Computed values

[hybrid DFT (HSE06)] N vacancy near the interface of Al0.5Ga0.5N strained in-plane to the GaN(0001) lattice, d = 3.5 Å into Al0.5Ga0.5N from interface 1, (0001) Ga-face of GaN abutting Al0.5Ga0.5N, NN: 2 Al + 2 Ga (remark: one site in one model; this method missed its lab check): isotropic hyperfine coupling constant A_iso of the 69Ga nucleus with the most spin density, charge state +2 = 106.5 MHz